Simulation summary

Within r2SCAN+U+rVV10, Co3CrO8 (space group C2/m) is found to have a modulus of elasticity in shear of 40.1 GPa, a modulus of elasticity in tension of 103 GPa, a negative ratio of transverse to axial strain of 0.28, a ρ of 4.90 g/cm3, an incompressibility K of 47.7 GPa and a universal anisotropic index of 11.